formula	symmetry	functional	remark	alloy formation enthalpy from the I41/amd parent compounds NbO2 and WO2 [meV per atom]
Nb3WO8	C222	revPBE	doubtful: the cell and its end members may not have kept one structure	-12.93